First-principles data

Q: What does linear response in r2SCAN give for orthorhombic Mo3C2 in Pmn2_1?
A: The electron-phonon coupling constant is 0.67.

Task: estimate the hybrid DFT (HSE06) result for cubic Cd4SeS3 in Pm-3m.
Answer: atomic volume 21 Å3/atom

Q: What does DFT (r2SCAN) give for Ta7Fe17Al8 in Fm-3m?
A: The net magnetic moment μ is 0.1 μB per atom.

Task: estimate the r2SCAN+U result for monoclinic Ra2BaCoO4(O2) in C2/c.
Answer: net magnetic moment μ 0.0 μB per atom